DFT results

Y6C3Se2S (space group C2/m); SevenNet-l3i5 (machine-learned potential); formation energy -1.22 eV per atom
Cd2Ga2O5 (space group R3m); r2SCAN; formation energy -1.55 eV per atom